First-principles data

[PBEsol] orthorhombic NbTaAsP (#25), superlattice period 2 + 2: volume = 16 Å³ per atom
[EAM (force field)] trigonal Cu3Ni2Co (#156): volume = 11 Å³ per atom
[RPBE] L10 PdNi, superlattice period 1 + 1: volume = 14 Å³ per atom
[SevenNet-l3i5 (machine-learned potential)] orthorhombic Ni2Pd2Co2FeMn (#47), superlattice period 1 + 1: volume = 12 Å³ per atom